Calculated properties

- Pd2AgCuIn [R3m], neutral Ag-on-In antisite, 35-atom cell, from the pure elements: PET-OMAD-S (machine-learned potential) E_f -0.25 eV
- GaAlPSb [P2/m], neutral Ga-on-P antisite, 32-atom cell, from the pure elements: PBEsol E_f 0.74 eV
- InMgNSc2 [P4/mmm, #123], Mg_Sc[0], 30-atom cell, from the pure elements: r²SCAN+D3(BJ) E_f 1.57 eV
- InNTi2 [R3m, #160], H_i[0], 28-atom cell, from the pure elements: HSE06 (remark: doubtful: it includes the strain energy of another functional's geometry) E_f -0.14 eV
- Pd14CuBi [Amm2], neutral Cu-on-Pd antisite (site 2 of 7), 32-atom cell, from the pure elements: PBEsol E_f -0.26 eV
- AlTaY [P4/nmm, #129], V_Y[0], 24-atom cell, from the pure elements: MACE-MPA-0 (machine-learned potential) E_f 3.09 eV
- TiPdNiSn [F-43m], neutral Ni-on-Pd antisite, 32-atom cell, from the pure elements: r2SCAN E_f 0.24 eV
- PdPtSi [Pnma, #62], Pd_Pt[0], 24-atom cell, from the pure elements: PBEsol E_f 0.05 eV
- ordered In0.25Al0.75P [P-4m2, #115], V_In[0], 64-atom cell, from the pure elements: PBEsol E_f 3.99 eV
- Cu2Ge2Ni3 [R-3m, #166], V_Cu[0], 28-atom cell, from the pure elements: SOGGA (remark: doubtful: it includes the strain energy of another functional's geometry) E_f 1.04 eV
- Bi2Ni3Se2 [I213, #199], Ni_Se[0], 28-atom cell, from the pure elements: rMS-RPBEl (remark: doubtful: it includes the strain energy of another functional's geometry) E_f 2.44 eV
- Ti7MoCN3 [Cm], neutral Mo interstitial, 36-atom cell, from the pure elements: HSE06 (remark: doubtful: it includes the strain energy of another functional's geometry) E_f 3.99 eV